Simulation summary

At the PBEsol level, Al7Ta6 (space group R-3m) shows a density of states within about 0.4 eV of the Fermi level of 0.586 states/eV per atom.
According to r2SCAN, Pb7Si2C3 (space group Cm) has a density of states within about 0.4 eV of the Fermi level of 0.265 states/eV per atom.